According to PBEsol, neutral F in an interstitial position ($\mathrm{F_{i}}$) in cadmium metastannate in R3c (calculated in a cell of 40 atoms) has a computed E$_{LUMO}$ − E$_{HOMO}$ of 0.057 eV.
At the LDA level, GeBiSbTe4 in Pm (remark: doubtful: it includes the strain energy of another functional's geometry) shows an enthalpy of formation of -0.11 eV atom⁻¹.
At the PBEsol level, Na$_{2}$TaNbO$_{6}$ in R3 (remark: doubtful: two programs disagree under PBEsol) shows a harmonic mean of the directional hole effective masses of 4.190 m_0.
At the HSE06 level, Zn substituting for B in LaBS3 in C2/m (1 in 8) shows a substitutional energy of 1.37 eV.
At the r²SCAN+SOC level, the (0001) facet of Ir$_{2}$In$_{3}$ in P$\bar{3}$m1 (11.0 Å slab) shows a work function φ of 4.51 eV.
At the r²SCAN-L level, Hf$_{5}$NbN$_{6}$ in R32 shows an electronic DOS in a window of about ±0.4 eV centered on the Fermi energy of 0.292 states/eV per atom.
At the PBEsol level, V$_{2}$AlN in R$\bar{3}$m shows a bulk elastic modulus of 183 GPa.
According to HSE12s, the neutral Zr self-interstitial ($\mathrm{Zr_{i}}$) in Zr$_{8}$C$_{4}$O in P$\bar{4}$m2 (calculated in a cell of 26 atoms) has an electronic DOS in a window of about ±0.4 eV centered on the Fermi energy of 0.444 states/eV per atom.
At the r²SCAN level, Zr incorporated on the Ti sublattice (ZrTi) (next to 1 C and 5 N) in Ti$_{3}$HfCN$_{3}$ in Amm2 (with 16.7% zirconium) shows a lattice parameter a of 3.106 angstrom, a lattice parameter b of 8.779 angstrom, a cell parameter along the c axis of 6.206 angstrom, an average nearest-neighbor distance at the 6-coordinate dopant site of 2.243 angstrom and a relative variation of the volume per atom of 3.200 %.
At the r²SCAN level, a neutral O vacancy (VO) (next to 2 Mn and 2 Nb) in Nb$_{6}$Mn$_{3}$O$_{11}$ in P$\bar{3}$m1 (40-atom supercell, referenced to the pure elements) (remark: not the ground state) shows an energy of formation of 5.69 eV.
According to PBEsol, the (112̄0) TlScGeBr₆ surface in P312 (3.5 Å film) has an electron affinity χ of 3.67 eV.
At the HSE06 level, Re incorporated on the Zr sublattice (ReZr) (4-fold site) in Zr$_{3}$GeO$_{8}$ in I$\bar{4}$2m (with 8.33% rhenium) (remark: doubtful: two programs disagree under PBEsol) shows a maximum local spin moment of 0.566 Bohr magnetons.